When Ca2NiRh4B4 (space group Fmmm) is calculated with r2SCAN, the nearest neighbours (Ni–B) is 2.05 Å, the nearest neighbours (Rh–B) is 2.12 Å and the nearest neighbours (Ca–B) is 2.96 Å.
We ran r2SCAN on YNi6Al6 (space group #71) and found that its nearest neighbours (Ni–Al) is 2.45 Å, its nearest neighbours (Ni–Ni) is 2.45 Å and its nearest neighbours (Y–Al) is 2.82 Å.
We ran r2SCAN on V6W5Al (space group #71) and found that its nearest neighbours (V–W) is 2.61 Å and its nearest neighbours (V–Al) is 2.68 Å.
When LiPaICl4 (space group #12) is calculated with r2SCAN+rVV10, the nearest neighbours (Li–Cl) is 2.29 Å, the nearest neighbours (Pa–Cl) is 2.64 Å and the nearest neighbours (Pa–I) is 3.11 Å.
When C14H18N4O2S2Si (space group #5) is calculated with r2SCAN+rVV10, the nearest neighbours (H–C) is 1.08 Å, the nearest neighbours (N–C) is 1.18 Å, the nearest neighbours (C–O) is 1.30 Å, the nearest neighbours (C–S) is 1.60 Å and the nearest neighbours (Si–O) is 1.76 Å.
We ran r2SCAN+U+rVV10 on LiFe2Cl6 (space group #5) and found that its nearest neighbours (Fe–Cl) is 2.18 Å and its nearest neighbours (Li–Cl) is 2.44 Å.
When RbYSnCl6 (space group #149) is calculated with r2SCAN+rVV10, the nearest neighbours (Y–Cl) is 2.64 Å, the nearest neighbours (Sn–Cl) is 2.83 Å and the nearest neighbours (Rb–Cl) is 3.24 Å.
We ran r2SCAN on PtIn6Ge2 (space group P-62m) and found that its nearest neighbours (In–Ge) is 2.82 Å and its nearest neighbours (Pt–In) is 2.84 Å.
When Cu2NiSbS4 (space group #121) is calculated with r2SCAN, the nearest neighbours (Ni–S) is 2.22 Å, the nearest neighbours (Cu–S) is 2.30 Å and the nearest neighbours (Sb–S) is 2.49 Å.
We ran r2SCAN+rVV10 on NiPtTe2 (space group #156) and found that its nearest neighbours (Ni–Te) is 2.47 Å and its nearest neighbours (Pt–Te) is 2.61 Å.
When C3H6AuIN2S (space group P21/c) is calculated with r2SCAN+rVV10, the nearest neighbours (N–H) is 1.01 Å, the nearest neighbours (C–H) is 1.09 Å, the nearest neighbours (C–N) is 1.33 Å, the nearest neighbours (C–S) is 1.72 Å, the nearest neighbours (Au–S) is 2.31 Å and the nearest neighbours (Au–I) is 2.58 Å.
When Ba6SrCa (space group Amm2) is calculated with r2SCAN, the nearest neighbours (Sr–Ca) is 4.22 Å, the nearest neighbours (Ba–Ca) is 4.23 Å and the nearest neighbours (Ba–Ba) is 4.25 Å.
When CsK2TiF6 (space group #14) is calculated with r2SCAN+U, the nearest neighbours (Ti–F) is 1.96 Å, the nearest neighbours (K–F) is 2.61 Å and the nearest neighbours (Cs–F) is 2.81 Å.
We ran r2SCAN on Y2MnO2Se2 (space group #115) and found that its nearest neighbours (Y–O) is 2.23 Å and its nearest neighbours (Mn–Se) is 2.52 Å.
We ran r2SCAN on ZrPt3Zn2 (space group #164) and found that its nearest neighbours (Pt–Zn) is 2.50 Å and its nearest neighbours (Zr–Pt) is 2.77 Å.
When Ba2Au5Ga5 (space group #38) is calculated with r2SCAN, the nearest neighbours (Au–Ga) is 2.56 Å, the nearest neighbours (Ba–Au) is 3.42 Å and the nearest neighbours (Ba–Ga) is 3.50 Å.